First-principles data

LDA predicts that In4NPAs2 (space group P3m1) (remark: doubtful: it includes the strain energy of another functional's geometry) has a ΔH_f of -0.08 eV/atom.
r2SCAN+rVV10 gives rhombohedral Cu2MoBr6 (space group No. 148) a ΔH_f of -0.74 eV/atom.
AM05 predicts that GaB2NAs2 (space group P3m1) has a ΔH_f of -0.27 eV/atom.
PBEsol gives TaNb2S2Se4 (space group P3m1) (remark: doubtful: it includes the strain energy of another functional's geometry) a ΔH_f of -0.90 eV/atom.
PBEsol gives orthorhombic InGaAlSb3 (space group No. 25) a ΔH_f of -0.09 eV/atom.
PBEsol gives triclinic ZnGaAlSeTe3 (space group No. 1) a ΔH_f of -0.44 eV/atom.
LAK gives tetragonal Rb5KO2Te (space group No. 123) (remark: doubtful: it includes the strain energy of another functional's geometry) a ΔH_f of -1.12 eV/atom.
optPBE-vdW gives orthorhombic Sc4Ag4AlGa3 (space group No. 44) a ΔH_f of -0.42 eV/atom.
optB86b-vdW gives Co2Pt2IrAl (space group P4mm) (remark: doubtful: it includes the strain energy of another functional's geometry) a ΔH_f of -0.20 eV/atom.
PET-MAD-S 1.6 (machine-learned potential) gives MgSnAs2 (space group Pna21) a ΔH_f of -0.40 eV/atom.
PBEsol gives FeNi5 (space group P4/mmm) a ΔH_f of -0.02 eV/atom.
PET-OMat-S (machine-learned potential) gives TiAl2 (space group P6/mmm) a ΔH_f of -0.32 eV/atom.
rVV10 predicts that monoclinic C2I4S2 (space group No. 14) has a ΔH_f of 0.19 eV/atom.
SCAN+rVV10 gives BaBi2ZrO6 (space group R-3) a ΔH_f of -2.31 eV/atom.
PBEsol gives Sr2Cu (space group I4/mcm) a ΔH_f of 0.06 eV/atom.
HSE06 gives orthorhombic NiCuIn (space group No. 74) (remark: doubtful: it includes the strain energy of another functional's geometry) a ΔH_f of 0.00 eV/atom.
vdW-DF3-opt1 predicts that hexagonal MgScRu (space group No. 189) has a ΔH_f of -0.23 eV/atom.
MS1 predicts that monoclinic ordered Zr2Se0.5S0.5 (space group No. 12) (remark: doubtful: it includes the strain energy of another functional's geometry) has a ΔH_f of -1.02 eV/atom.
mBEEF predicts that SrZn4Si3 (space group P4/mmm) (remark: doubtful: it includes the strain energy of another functional's geometry) has a ΔH_f of -0.11 eV/atom.
HSE06 gives ScAl2N3 (space group Imm2) a ΔH_f of -1.50 eV/atom.
PBEsol predicts that orthorhombic ordered Cd0.6Zn0.4Te (space group No. 44) has a ΔH_f of -0.38 eV/atom.
HSE06 predicts that orthorhombic ReRh2 (space group No. 71) has a ΔH_f of -0.19 eV/atom.
SevenNet-0 (machine-learned potential) predicts that tetragonal silver niobate (space group No. 99) has a ΔH_f of -1.78 eV/atom.
BEEF-vdW gives Al2GaP3Ge3S3 (space group P31m) a ΔH_f of -0.46 eV/atom.
PET-OMat-S (machine-learned potential) gives In4Ga3AlP8 (space group P-4m2) a ΔH_f of -0.33 eV/atom.
vdW-DF3-opt2 predicts that tetragonal gallium nitride (space group No. 136) has a ΔH_f of -0.55 eV/atom. When GaN (P63mc) is measured, the formation enthalpy is -160 kJ/mol, or -0.85 eV/atom.
optB86b-vdW predicts that TaIrPdNi (space group I-4m2) has a ΔH_f of -0.45 eV/atom.
r2SCAN gives tetragonal Mn3RuSn8 (space group No. 89) a ΔH_f of -0.04 eV/atom.
MS-B86bl gives tetragonal Ta2CuAl (space group No. 139) a ΔH_f of -0.10 eV/atom.
HSE06 gives tetragonal Zr2Nb2CN3 (space group No. 99) a ΔH_f of -1.35 eV/atom.
PET-OMAD-S (machine-learned potential) gives rhombohedral InGa6As7 (space group No. 160) a ΔH_f of -0.28 eV/atom.
MACE-MPA-0 (machine-learned potential) gives tetragonal MgLaGa2 (space group No. 123) a ΔH_f of -0.41 eV/atom.